Simulation summary

crystal, symmetry, case, functional, result
HfCuSi2, P4/nmm, -, hybrid DFT (HSE06), density of electronic states g(E) within roughly 0.2 eV on either side of the Fermi level 0.294 states/eV per atom
K2CuVSe4, Fddd, "(100) face, 5.5 Å film", DFT (PBEsol), highest spin moment of any atom 1.809 Bohr magnetons